DFT results

## Mg₄NbSbAs₆ (Cm, no. 8)
r2SCAN meta-GGA results
remark: doubtful: the cell and its end members may not have kept one structure
mixing enthalpy with respect to Cmc21 Mg₂SbAs₃ and Cmc21 Mg₂NbAs₃: 23.93 meV/atom